DFT (PBEsol) gives SnLa₄Se₃ (I4/mmm, no. 139) a density of states within about 0.2 eV of the Fermi level of 0.454 states/eV per atom, a shear modulus (Hill average) of 35.24 GPa, a Young's modulus (Hill average) of 90.06 GPa, an elastic constant C11 of 167.0 GPa, an elastic constant C12 of 16.45 GPa and an elastic constant C13 of 16.78 GPa.
DFT (PBEsol) gives Nb3B2 (P4/mbm) a density of states within about 0.2 eV of the Fermi level of 0.284 states/eV per atom.
r2SCAN meta-GGA predicts that Pt7Cu (Fm-3m) has a density of states within about 0.2 eV of the Fermi level of 1.172 states/eV per atom.
WC gives Cu₂GeS₂Se (Imm2, no. 44) (+1% biaxial strain in the (001) plane) a density of states within about 0.2 eV of the Fermi level of 0.070 states/eV per atom.
mBEEF predicts that Pt₄Mo (I4/m, no. 87) (+1% biaxial strain in the (001) plane) has a density of states within about 0.2 eV of the Fermi level of 0.878 states/eV per atom, an energy relative to the unstrained cell of 3.490 meV/atom and a mean in-plane stress, positive in tension of 3.916 GPa.
r2SCAN meta-GGA gives Hf2Si (I4/mcm) (+1.2% biaxial strain in the (001) plane) a density of states within about 0.2 eV of the Fermi level of 0.319 states/eV per atom, an energy relative to the unstrained cell of 5.229 meV/atom and a mean in-plane stress, positive in tension of 3.740 GPa.
r2SCAN+SOC gives ZrTi₄N₄ (I4/m, no. 87) (-3% biaxial strain in the (001) plane) (remark: doubtful: the average over energy may be far from the value at the Fermi level itself, and can even change the other way) a density of states within about 0.2 eV of the Fermi level of 0.482 states/eV per atom.
DFT (PBEsol) predicts that CoGaF6 (R-3) (remark: doubtful: two programs disagree under PBEsol) has a density of states within about 0.2 eV of the Fermi level of 0.758 states/eV per atom.
r2SCAN+rVV10 gives Al₃CoRu₂ (P4/mmm, no. 123) a density of states within about 0.2 eV of the Fermi level of 0.611 states/eV per atom.
MS0 gives HfTe₂ (P6₃mc, no. 186) a density of states within about 0.2 eV of the Fermi level of 0.251 states/eV per atom.
WC predicts that GaBa₃O (Pm3̄m, no. 221) has a density of states within about 0.2 eV of the Fermi level of 0.972 states/eV per atom.
DFT (PBEsol) gives PdSr₃Ba (Pm3̄m, no. 221) a density of states within about 0.2 eV of the Fermi level of 0.802 states/eV per atom, a shear modulus (Hill average) of 11.21 GPa, a Young's modulus (Hill average) of 28.42 GPa, an elastic constant C11 of 38.67 GPa, an elastic constant C12 of 11.20 GPa and an elastic constant C44 of 9.79 GPa.
r2SCAN meta-GGA predicts that Ni2InSn (P63/mmc) has a density of states within about 0.2 eV of the Fermi level of 0.337 states/eV per atom.
r2SCAN+rVV10 predicts that antiperovskite Lu3InN (Pm-3m) has a density of states within about 0.2 eV of the Fermi level of 0.371 states/eV per atom.
DFT (PBEsol) predicts that W2MoB2 (P4/mbm) has a density of states within about 0.2 eV of the Fermi level of 0.431 states/eV per atom, a shear modulus (Hill average) of 194.3 GPa, a Young's modulus (Hill average) of 490.0 GPa, an elastic constant C11 of 603.3 GPa, an elastic constant C12 of 188.5 GPa and an elastic constant C13 of 232.9 GPa.
r2SCAN meta-GGA predicts that CoAsTe (Pmn2₁, no. 31) has a density of states within about 0.2 eV of the Fermi level of 0.202 states/eV per atom and a resistivity times mean free path, ρλ (mean over directions) of 67.10 10⁻¹⁶ Ω m².
SCAN predicts that RbSrMg4 (F-43m) (on the lattice of BaSrMg4) (remark: doubtful) has a density of states within about 0.2 eV of the Fermi level of 0.783 states/eV per atom.
TM gives GaRhMg (P6̄2m, no. 189) a density of states within about 0.2 eV of the Fermi level of 0.382 states/eV per atom.
HSE06 hybrid DFT predicts that GaNi₂Zn (P4/mmm, no. 123) has a density of states within about 0.2 eV of the Fermi level of 0.422 states/eV per atom, a mean Fermi velocity of 5.899 10⁵ m/s, a shear modulus (Hill average) of 58.11 GPa, a Young's modulus (Hill average) of 155.7 GPa, an elastic constant C11 of 244.9 GPa and an elastic constant C12 of 93.07 GPa.
DFT (PBEsol) gives YAu5As (P4/mmm) a density of states within about 0.2 eV of the Fermi level of 0.427 states/eV per atom, a shear modulus (Hill average) of 13.99 GPa, a Young's modulus (Hill average) of 40.33 GPa, an elastic constant C11 of 128.2 GPa, an elastic constant C12 of 109.7 GPa and an elastic constant C13 of 106.6 GPa.
DFT-LDA predicts that Ti₅Si (R32, no. 155) has a density of states within about 0.2 eV of the Fermi level of 0.984 states/eV per atom.
DFT (PBEsol) gives NiTa₃ (P4/mmm, no. 123) (remark: doubtful) a density of states within about 0.2 eV of the Fermi level of 0.960 states/eV per atom and a mean Fermi velocity of 2.898 10⁵ m/s.
r2SCAN meta-GGA predicts that NbP (R3m) has a density of states within about 0.2 eV of the Fermi level of 0.713 states/eV per atom, a mean Fermi velocity of 3.849 10⁵ m/s, a Drude plasma energy (mean over directions) of 4.543 eV, a Drude plasma energy (in the basal plane) of 4.582 eV, a Drude plasma energy (along c) of 4.463 eV and a resistivity times mean free path, ρλ (mean over directions) of 10.25 10⁻¹⁶ Ω m².
LAK gives Y2ZnIn (P4/mmm) (+1.2% uniaxial strain along [001]) a density of states within about 0.2 eV of the Fermi level of 0.618 states/eV per atom, a mean Fermi velocity of 4.006 10⁵ m/s, an energy relative to the unstrained cell of 0.460 meV/atom and a uniaxial stress, positive in tension of 0.668 GPa.
PBEsol+SOC predicts that Ni₂FeTe₄ (C2/m, no. 12) (+3% biaxial strain in the (001) plane) has a density of states within about 0.2 eV of the Fermi level of 0.874 states/eV per atom.
DFT (PBEsol) gives Zn₅Sc (F4̄3m, no. 216) a density of states within about 0.2 eV of the Fermi level of 0.426 states/eV per atom, an elastic constant C11 of 80.19 GPa, an elastic constant C12 of 92.67 GPa and an elastic constant C44 of 40.95 GPa.
rSCAN gives MnTa₃ (P4/mmm, no. 123) a density of states within about 0.2 eV of the Fermi level of 0.994 states/eV per atom and a mean Fermi velocity of 4.538 10⁵ m/s.
rev-vdW-DF2 gives Ta5V (P4/mmm) a density of states within about 0.2 eV of the Fermi level of 1.477 states/eV per atom.
vdW-DF-cx predicts that Al₂N (R3̄m, no. 166) has a density of states within about 0.2 eV of the Fermi level of 0.175 states/eV per atom.
optB88-vdW gives Al₂Ga₃N₄P (R3m, no. 160) a density of states within about 0.2 eV of the Fermi level of 0.069 states/eV per atom.
r2SCAN meta-GGA gives WYO₄ (Cmmm, no. 65) (-1% biaxial strain in the (001) plane) a density of states within about 0.2 eV of the Fermi level of 0.399 states/eV per atom, an energy relative to the unstrained cell of 2.277 meV/atom and a mean in-plane stress, positive in tension of -2.895 GPa.
r2SCAN+SOC gives SnNbTi₂ (Ama2, no. 40) a density of states within about 0.2 eV of the Fermi level of 1.462 states/eV per atom.